Simulation summary

With PBEsol on HSE06 geometries, we obtain for nitrogen replacing oxygen next to titanium replacing zirconium in monoclinic ZrO2 (charge +2, spin 1/2, on the O site with 3 Zr at a mean 2.09 Å, about C1 symmetry, nucleus: Zr with 7 O at 2.02 to 2.29 Å, 3.07 Å from the atom with the most spin) (remark: hardly checked against measurements for such a metal; the isotropic part lacks core polarization) an axial ⁹¹Zr hyperfine coupling b (A∥ = a + 2b) of -3.75 MHz. Calculations on magnesium replacing hafnium next to nitrogen replacing oxygen in ordered Hf0.5Zr0.5O2 (space group Pc, No. 7) (polar orthorhombic phase, Hf and Zr in alternate (001) planes, charge +2, spin 1/2, on the O site with 2 Hf and 1 Zr at a mean 2.11 Å, about C1 symmetry, nucleus: Zr with 7 O at 2.09 to 2.29 Å, 3.02 Å from the atom with the most spin) with hybrid DFT (HSE06) (remark: the isotropic part lacks core polarization) yield an axial ⁹¹Zr hyperfine coupling b (A∥ = a + 2b) of -3.31 MHz. Calculations on an oxygen vacancy next to an interstitial hydrogen atom in zircon-type ZrSiO4 (charge -2, spin 1/2, about C1 symmetry, nucleus: Zr with 1 H at 1.87 Å and 6 O at 2.23 to 2.66 Å, with the most spin) with hybrid DFT (HSE06) (remark: hardly checked against measurements for such a metal; the orbital term is left out, and may be large; the isotropic part lacks core polarization) yield an axial ⁹¹Zr hyperfine coupling b (A∥ = a + 2b) of 12.7 MHz.